DFT results

## Mo5Ru3Ni2 [Cm], at a pressure of 10 GPa
r²SCAN results
average DOS within approximately ±0.2 eV of the Fermi level: 0.866 states/eV per atom

## AlSi4Mo5 [P4/mmm]
LDA results
average DOS within approximately ±0.2 eV of the Fermi level: 1.132 states/eV per atom

## VMo2S4Te2 [P3m1]
r²SCAN+D3(BJ) results
average DOS within approximately ±0.2 eV of the Fermi level: 0.196 states/eV per atom
near-E_F spin polarization: 4.14 %
largest local spin magnetic moment μ_spin: 1.176 μ_B

## yttrium disilicide [Fm-3m]
LDA results
average DOS within approximately ±0.2 eV of the Fermi level: 0.580 states/eV per atom
⟨v_F⟩: 7.180 10⁵ m/s

## Mg2Sc2Cu [I4/mmm]
M11-L results
average DOS within approximately ±0.2 eV of the Fermi level: 0.653 states/eV per atom

## BaPb5 [P6/mmm]
WC results
average DOS within approximately ±0.2 eV of the Fermi level: 0.481 states/eV per atom

## manganese distannide [I4/mcm], +1.6% [001] uniaxial strain
PBEsol results
average DOS within approximately ±0.2 eV of the Fermi level: 0.556 states/eV per atom
near-E_F spin polarization: -32.11 %
largest local spin magnetic moment μ_spin: 2.253 μ_B
magnetocrystalline anisotropy energy (MAE, easy axis positive): -0.147 meV atom⁻¹
MAE density (easy axis if positive): -1.242 MJ/m³
orbital moment of the most magnetic element: 0.036 μ_B
expt.: unstrained MnSn2 (tetragonal, I4/mcm): ordered moment 2.3 μB (for Mn, neutron diffraction)

## Pt3TeSe5 [R3]
r²SCAN+D3(BJ) results
average DOS within approximately ±0.2 eV of the Fermi level: 0.213 states/eV per atom

## NiCo6Ge [P-6m2], under biaxial strain of +1.5% in the (0001) plane
LDA (VWN) results
average DOS within approximately ±0.2 eV of the Fermi level: 1.210 states/eV per atom
near-E_F spin polarization: -68.45 %
largest local spin magnetic moment μ_spin: 1.437 μ_B

## HfFePd6 [P4/mmm], under biaxial strain of -2.4% in the (001) plane
PBEsol results
average DOS within approximately ±0.2 eV of the Fermi level: 0.495 states/eV per atom
near-E_F spin polarization: -21.99 %
largest local spin magnetic moment μ_spin: 3.317 μ_B
magnetocrystalline anisotropy energy (MAE, easy axis positive): 0.017 meV atom⁻¹
MAE density (easy axis if positive): 0.185 MJ/m³
orbital moment of the most magnetic element: 0.082 μ_B

## Pt3Ag5 [Cmmm]
HSE06 results
average DOS within approximately ±0.2 eV of the Fermi level: 0.341 states/eV per atom

## CoPtNi2Si4 [Pm]
PBEsol results
average DOS within approximately ±0.2 eV of the Fermi level: 0.277 states/eV per atom

## Ta2Te3 [C2/m], under biaxial strain of +1% in the (001) plane
rev-vdW-DF2 results
average DOS within approximately ±0.2 eV of the Fermi level: 0.445 states/eV per atom
energy relative to the unstrained structure: 1.214 meV atom⁻¹
mean biaxial stress (tension positive): 0.800 GPa

## Ag8Fe [I4/mmm]
HSE12 results
remark: not the ground state
average DOS within approximately ±0.2 eV of the Fermi level: 0.268 states/eV per atom
near-E_F spin polarization: -9.05 %
largest local spin magnetic moment μ_spin: 3.798 μ_B

## Ni2CoPb [F-43m], on the lattice of Ni2CoSn
MGGAC results
average DOS within approximately ±0.2 eV of the Fermi level: 0.687 states/eV per atom
⟨v_F⟩: 4.973 10⁵ m/s
near-E_F spin polarization: -41.95 %
largest local spin magnetic moment μ_spin: 1.695 μ_B

## MgCu4Sn [F-43m]
PBEsol results
average DOS within approximately ±0.2 eV of the Fermi level: 0.149 states/eV per atom

## LaV2Si2C [P4/mmm]
vdW-DF3-opt1 results
average DOS within approximately ±0.2 eV of the Fermi level: 0.611 states/eV per atom

## Pu2SOCl2 [P-4m2]
PBEsol results
remark: doubtful
average DOS within approximately ±0.2 eV of the Fermi level: 1.646 states/eV per atom
near-E_F spin polarization: 100 %

## B2 PdIn, under biaxial strain of +2.4% in the (110) plane
optB86b-vdW results
average DOS within approximately ±0.2 eV of the Fermi level: 0.379 states/eV per atom
⟨v_F⟩: 9.443 10⁵ m/s
energy relative to the unstrained structure: 8.464 meV atom⁻¹
mean biaxial stress (tension positive): 3.213 GPa

## BaYCu2Ge2 [P-3m1]
PBEsol results
average DOS within approximately ±0.2 eV of the Fermi level: 0.423 states/eV per atom

## ZrNbGe [P4/nmm]
HSE12 results
average DOS within approximately ±0.2 eV of the Fermi level: 0.290 states/eV per atom

## Nb3W2Mo3 [Immm], under biaxial strain of -2% in the (001) plane
r²SCAN results
average DOS within approximately ±0.2 eV of the Fermi level: 0.463 states/eV per atom
energy relative to the unstrained structure: 17.90 meV atom⁻¹
mean biaxial stress (tension positive): -9.029 GPa

## Hf5Se3S [Cm]
SCAN results
average DOS within approximately ±0.2 eV of the Fermi level: 0.448 states/eV per atom

## Ce2Se2BrCl [P-4m2]
PBEsol+SOC results
average DOS within approximately ±0.2 eV of the Fermi level: 2.773 states/eV per atom
largest local spin magnetic moment μ_spin: 0.866 μ_B
largest orbital moment magnitude on any atom: 1.071 μ_B

## Mg2Sc2Ta [I4/mmm]
OFR2 results
average DOS within approximately ±0.2 eV of the Fermi level: 0.978 states/eV per atom

## Pd2AuAgSn4 [P-3m1]
SCAN results
average DOS within approximately ±0.2 eV of the Fermi level: 0.343 states/eV per atom

## titanium triselenide [Cmcm]
vdW-DF3-opt1 results
average DOS within approximately ±0.2 eV of the Fermi level: 0.244 states/eV per atom

## Sn2Si4GeC [Pm], [001], [010] shear strain component = +1.12%
PBEsol results
average DOS within approximately ±0.2 eV of the Fermi level: 0.132 states/eV per atom
energy relative to the unstrained structure: 0.367 meV atom⁻¹
shear stress τ: 0.523 GPa

## Co2Ga2Se5 [P-3m1]
HSE06 results
remark: doubtful
average DOS within approximately ±0.2 eV of the Fermi level: 0.155 states/eV per atom

## SbP5 [Cm], under biaxial strain of -1.5% in the (001) plane
LDA results
average DOS within approximately ±0.2 eV of the Fermi level: 0.130 states/eV per atom

## Sn2Ge [Fm-3m]
rSCAN results
average DOS within approximately ±0.2 eV of the Fermi level: 0.405 states/eV per atom
⟨v_F⟩: 9.848 10⁵ m/s

## PtCu3 [Pm-3m], -2% biaxial strain in the (110) plane
HSE06 results
average DOS within approximately ±0.2 eV of the Fermi level: 0.256 states/eV per atom
energy relative to the unstrained structure: 9.275 meV atom⁻¹
mean biaxial stress (tension positive): -5.822 GPa